Simulation summary

Within MACE-MPA-0 (machine-learned potential), CaRh2GaSi [P4/nmm] is found to have a formation energy of -0.89 eV/atom.

Within r2SCAN meta-GGA, Sn substituting for Mg in Mg2GdAg [I4/mmm] (1 in 16) is found to have a net spin moment of the cell of 0.000 μB and a largest spin moment on one atom of 7.450 μB.

A neutral F interstitial in Sr2AgAuO4 [C2/m] (24-atom cell, from the pure elements) was studied in HSE06 hybrid DFT (remark: doubtful: it includes the strain energy of another functional's geometry), where its formation energy equals -0.53 eV.

Within DFT (PBEsol), NaLi4NBr2 [R-3m] is found to have a theoretical smallest direct gap of 1.446 eV.

Within MACE-MPA-0 (machine-learned potential), La2AlGaO6 [P21/c] is found to have a formation energy of -3.15 eV/atom.

Within DFT-LDA, a neutral silicon vacancy in Nb4AuSiC2 [P-6m2] (supercell of 32 atoms) is found to have a density of states within about 0.4 eV of the Fermi level of 0.498 states/eV per atom.

Within DFT (PBEsol), zinc replacing manganese in G-phase MnAl12 (1 out of 4) is found to have a substitution energy of 2.42 eV.

The (110) surface of CoPt2Ge4 [C2/m] (9.5 Å film) was studied in r2SCAN meta-GGA, where its surface energy equals 1.22 J/m2.

Within mBEEF, TiCoNi4Al4 [Cm] (remark: doubtful: it includes the strain energy of another functional's geometry) is found to have a formation energy of -0.70 eV/atom.

Potassium replacing rubidium in RbBi2 [Fd-3m] (doped with 12.5% potassium) was studied in r2SCAN meta-GGA, where its lattice constant a equals 9.590 Å, its mean distance from the doped site to its 16 nearest neighbours equals 4.009 Å and its change in volume per atom equals -0.436 %.

Mg2Ni3O8 [C2/m] was studied in HSE06 hybrid DFT, where its theoretical band gap equals 2.58 eV.

Within r2SCAN+SOC, the (001) YAgS2 surface [P-421m] (film 16.3 angstroms in thickness) is found to have an electron affinity of 3.42 eV.

Within sX-LDA, Pb4F7I [Cmcm] is found to have a theoretical widest gap near the Fermi level of 3.547 eV and a theoretical gap between filled and empty levels of 3.547 eV.

A neutral barium vacancy (12-fold site) in Ba3SrTa2O9 [P63/m] (pure-element reservoirs, 30-atom supercell) was studied in SevenNet-0 (machine-learned potential), where its formation energy equals 7.59 eV.

Within OFR2, ordered In0.25Ga0.75 [P4mm] is found to have a density of states within about 0.4 eV of the Fermi level of 0.383 states/eV per atom.

Within SevenNet-l3i5 (machine-learned potential), a neutral tantalum vacancy in K3TiTa2O9 [P-3m1] (pure-element reservoirs, 30-atom supercell) (remark: doubtful: the cell, or its vacuum, may be too small for this result) is found to have a formation energy of 15.65 eV.